First-principles data

When interstitial H near the interface of SiO2 on Si(111) (5.2 Å into the amorphous SiO2 from interface 1, bonded to 1 H at charge +1, bonded to 1 H at charge -1) is calculated with TASK (remark: one site in one model; its rebonding leaves an atom further out short of a bond; the defect moves or rebonds away from this site; the same calculation in HSE06 missed its lab check), the U_eff (q = 0) is 0.82 eV.
When interstitial H near the interface of ZrO2/SiO2 on Si(001) (0.7 Å into the amorphous SiO2 from interface 1, the upper (001) face of Si against SiO2, bonded to 2 Si at charge +1, bonded to 1 Zr at charge -1) is calculated with HISS (remark: one site in one model; its rebonding leaves an atom further out short of a bond; its depth differs with its charge; the same calculation in HSE06 missed its lab check), the U_eff (q = 0) is -1.24 eV.
We ran TASK on interstitial H near the interface of orthorhombic HfO2(100) on amorphous SiO2 (6.1 Å into the orthorhombic HfO2 from interface 2, bonded to 1 O at charge +1, bonded to 2 Hf at charge -1) (remark: one site in one model; the H stays a proton, with its electrons on the stack's own atoms; its depth differs with its charge; the same calculation in HSE06 missed its lab check) and found that its U_eff (q = 0) is -3.44 eV.
We ran TASK on an As vacancy near the interface of pseudomorphic In0.5Ga0.5As on InP(001) (3.7 Å into the In0.5Ga0.5As from interface 1, at a site bonded to 2 Ga + 2 In) (remark: one site in one model; the same calculation in HSE06 missed its lab check) and found that its U_eff (q = +2) is -0.54 eV and its U_eff (q = +1) is 1.45 eV.
When an As vacancy near the Al2O3/GaAs(001) interface with As termination (0.7 Å into the GaAs from interface 1, the upper As-terminated (001) face of GaAs against Al2O3, site bonded to 2 Al + 2 Ga) is calculated with TASK (remark: one site in one model; includes a wider rearrangement of the stack; the defect moves or rebonds away from this site; the carrier is trapped on other atoms nearby; the same calculation in HSE06 missed its lab check), the U_eff (q = -1) is 1.38 eV.
We ran hybrid DFT (HSE06) on hydrogen interstitial near the heterointerface of an amorphous La2O3 film on amorphous SiO2 (d = 3.5 Å from interface 2 into a-SiO2, bonding: 1 O (q = +1), 1 Si (q = -1)) (remark: one site in one model; not converged with the cell's size; its depth differs with its charge; this method missed its lab check) and found that its U_eff (q = 0) is -4.28 eV.
When V_O near the orthorhombic Hf0.5Zr0.5O2(100)/amorphous Al2O3 interface (a-Al2O3 side, 0.7 Å from interface 1, local coordination 2 Al + 1 Hf) is calculated with HISS (remark: one site in one model; a lower structure may be missing; the same calculation in HSE06 missed its lab check), the U_eff (q = +1) is 0.41 eV.
We ran HSE06 (relaxed in HSE06) on interstitial O2 in amorphous Ga-Zn-O (Ga:Zn = 2:1) (void-adjacent site average) (remark: a learned potential made the glass; not checked against measurements, and a related check on crystals missed) and found that its correlation energy U is 0.13 eV.
We ran HISS on an O vacancy near the interface of GeO2 on Ge(111) (4.7 Å into the amorphous GeO2 from interface 1, at a site bonded to 2 Ge) (remark: one site in one model; the same calculation in HSE06 missed its lab check) and found that its U_eff (q = +1) is -1.44 eV.
We ran HISS on interstitial O near the interface of amorphous HfO2 on amorphous In2O3 (1.4 Å into the amorphous In2O3 from interface 1, bonded to 2 In + 1 O at charge +2, bonded to 4 In at charge -2) (remark: one site in one model; includes a wider rearrangement of the stack; the defect moves or rebonds away from this site; not converged with the cell's size; its depth differs with its charge; the same calculation in HSE06 missed its lab check) and found that its U_eff (q = +1) is -1.06 eV.
When oxygen interstitial near the heterointerface of an amorphous HfO2 film on amorphous InGa3Zn2O8 (0.1 Å from interface 2 on the a-HfO2 side, q = +2: 1 In + 2 O neighbours, q = -2: 2 Ga + 1 In + 1 Zn neighbours) is calculated with hybrid DFT (HSE06) (remark: one site in one model; the defect moves or rebonds away from this site; its depth differs with its charge; this method missed its lab check), the U_eff (q = +1) is 0.57 eV and the U_eff (q = 0) is 1.78 eV.
When interstitial O near the interface of SiO2 with Al0.25Ga0.75N of either polarity (5.1 Å into the Al0.25Ga0.75N from interface 2, the N face, (000-1), of Al0.25Ga0.75N against SiO2, bonded to 2 Al + 2 Ga at charge +2, bonded to 3 Al at charge -2) is calculated with DFT (r2SCAN) (remark: one site in one model; not converged with the cell's size; the same calculation in HSE06 missed its lab check), the U_eff (q = -1) is -0.82 eV.
When interstitial C near the interface of SiO2 on 4H-SiC(1-100) (5.1 Å into the amorphous SiO2 from interface 2, bonded to 1 O + 1 Si at charge +2, bonded to 1 O + 2 Si at charge -2) is calculated with DFT (r2SCAN) (remark: one site in one model; includes a wider rearrangement of the stack; its depth differs with its charge; the same calculation in HSE06 missed its lab check), the U_eff (q = 0) is 2.31 eV.
When interstitial H near the interface of Si3N4 on the polar faces of GaN (4.9 Å into the GaN from interface 2, the N face, (000-1), of GaN against Si3N4, bonded to 1 N at charge +1, bonded to 3 Ga at charge -1) is calculated with TASK (remark: one site in one model; the same calculation in HSE06 missed its lab check), the U_eff (q = 0) is -2.58 eV.
We ran DFT (r2SCAN) on interstitial H near the interface of nitrided SiO2 on Si0.75Ge0.25(110) strained to Si (9.5 Å into the Si0.75Ge0.25 from interface 1, bonded to 2 Si at charge +1, bonded to 1 Si at charge -1) (remark: one site in one model; the same calculation in HSE06 missed its lab check) and found that its U_eff (q = 0) is -0.27 eV.
We ran hybrid DFT (HSE06) on oxygen interstitial near the heterointerface of an amorphous ZrO2 film on amorphous Al2O3 (5.3 Å into amorphous ZrO2 from interface 1, bonded to 1 O + 2 Zr at charge +2 and to 3 Zr at charge -2) (remark: one site in one model; the defect moves or rebonds away from this site; this method missed its lab check) and found that its U_eff (q = +1) is 0.85 eV.
We ran TASK on a near-interface V_Ga at Al2SiO5/GaN(0001) (in GaN, 6.1 Å from interface 1 (GaN (0001), Ga face, against Al2SiO5), 4 N neighbours) (remark: one site in one model; the defect moves or rebonds away from this site; a broken-symmetry spin state; the same calculation in HSE06 missed its lab check) and found that its U_eff (q = +1) is -0.49 eV.
When O_i defect in amorphous In-Ga-Zn oxide, cation ratio In:Ga:Zn = 4:1:1 (site whose q = 0 relaxed structure is a peroxide, In–O distances 2.15 and 2.37 Å to one O and 2.15, 2.28 and 2.38 Å to its partner) is calculated with HSE06 (relaxed in HSE06) (remark: a learned potential made the glass; not checked against measurements, and a related check on crystals missed; one site in one model; includes a lasting rearrangement of the glass), the correlation energy U is -0.52 eV.
When interstitial O near the interface of amorphous SiO2 on amorphous InGaZnO4 (4.7 Å into the amorphous InGaZnO4 from interface 1, bonded to 1 Ga + 1 In + 1 O at charge +2, bonded to 2 Ga + 2 In at charge -2) is calculated with DFT (r2SCAN) (remark: one site in one model; includes a wider rearrangement of the stack; the defect moves or rebonds away from this site; not converged with the cell's size; its depth differs with its charge; the same calculation in HSE06 missed its lab check), the U_eff (q = 0) is 1.21 eV.